Within DFT-r2SCAN, an O atom (bonded to 1 In, 1 Ga and 1 Zn; 2.82 Å from the defect) at an O vacancy (charge 0; the missing O was bonded to 1 In, 1 Ga and 1 Zn; nearest metals In at 1.6 Å, Ga at 1.6 Å, Zn at 2.7 Å, Zn at 3.1 Å and Ga at 3.4 Å) in InGaZnO4 (amorphous) (remark: not checked against measurements; a learned potential made the glass; with the core hole its sign may differ) is found to have an initial-state O 1s binding-energy shift (relative to its element's mean in the defect-free film) of 0.08 eV and an initial-state O 1s binding-energy shift (relative to the same atom without the defect) of 0.27 eV.